First-principles data

[PET-MAD-S 1.6 (machine-learned potential)] BeCd3Se2Te2 in Pmm2: E_f = -0.62 eV per atom
[PET-OMAD-S (machine-learned potential)] AlSi4Mo5 in P4/mmm: second-order elastic constant C44 = 74.03 GPa, Poisson's ratio from the Hill-averaged bulk and shear moduli = 0.435
[optB88-vdW] β-O in R-3m, at 1 GPa: net magnetization = 1.00 Bohr magnetons per atom
[r2SCAN] gallium antimonide in No. 10: V/N = 23.9 Å3/atom
[HISS] Lu3Sc3Al2N in No. 42: calculated band gap Eg = 0.00 eV
[MACE-MPA-0 (machine-learned potential)] Zr3Ga4 in No. 71: V/N = 18.8 Å3/atom
[r2SCAN] CoSc2O in R-3m: E_f = -1.53 eV per atom
[SevenNet-l3i5 (machine-learned potential)] Ir3Al in No. 140, at p = 10 GPa: V/N = 13.8 Å3/atom
[HSE06] NpPt in Cmcm, +3% biaxial strain in the (001) plane, other dimensions held (remark: doubtful: the cell isn't fully relaxed): calculated band gap Eg = 0.00 eV
[PET-OMat-S (machine-learned potential)] Mn2Rh3Bi in No. 164: E_f = -0.10 eV per atom
[PET-MAD-S 1.6 (machine-learned potential)] Nb5Mo3 in No. 123 (remark: without LO-TO splitting): highest-frequency Γ mode without LO–TO splitting = 217 cm⁻¹
[TM] Au2AsPO8 in No. 81: V/N = 12.8 Å3/atom